AuCuO4Sr2 [C2/m] by HSE06 -> calculated band gap 2.58 eV
ordered Hf0.5Ti0.5NiCuIn [I-4] by r2SCAN -> mean atomic volume 15.6 Å³ per atom